DFT results

monoclinic HfO2 (space group #14), complex of an interstitial lithium atom and a carbon-for-oxygen substitution (Li_i–C_O), charge +1, on the O site with 4 Hf at 2.14 to 2.25 Å, atom: Hf with 6 O at 2.05 to 2.28 Å, 1 C at 2.13 Å and 1 Li at 2.81 Å, 2.1 Å from the defect
functional: r²SCAN ΔSCF
remark: such values missed their lab check, which had only other elements; the frozen core may make Hf's shifts 10 to 20% too large
core-level Hf 4f binding-energy shift (relative to the perfect crystal): -0.60 eV
initial-state part of the Hf 4f shift (relative to the perfect crystal): -0.37 eV
final-state (screening) part of the Hf 4f shift (relative to the perfect crystal): -0.23 eV